Q: What does transition-state theory on HSE06-D3(BJ)//r²SCAN+rVV10 with a CCSD(T) cluster correction give for the etch step (*O)SiF3 + FNO(g) → *ONO + SiF4(g) (FNO breaking the last Si-O back bond; once the site has reacted with 2 HF) on amorphous SiO2 with 4.1 F per nm² (at the Si that starts bonded to F at 1.56, F at 1.57, F at 1.57 and O at 1.60 Å, whose 1.60 Å bond breaks, 1.45 nm² cell) (remark: r2SCAN+rVV10 missed its lab check on barriers; a lower path may exist; one patch of a glass that a learned potential made; one site of one small amorphous model; the surface is metastable, as it has a lower form)?
A: The log10 of the rate of passage through the TS in s⁻¹ per free site from the gas-phase reactant at 1 Torr and 25 °C is -5.2, the log10 of the rate of passage through the TS in s⁻¹ per free site from the gas-phase reactant at 1 Torr and 250 °C is -2.8, the log10 of the rate of passage through the TS in s⁻¹ per free site from the gas-phase reactant at 1 Torr and 600 °C is -1.4, the log₁₀ of the surface reaction rate constant k (s⁻¹) from the adsorbed state at 25 °C is -0.1, the log₁₀ of the surface reaction rate constant k (s⁻¹) from the adsorbed state at 250 °C is 4.4 and the log₁₀ of the surface reaction rate constant k (s⁻¹) from the adsorbed state at 600 °C is 6.8.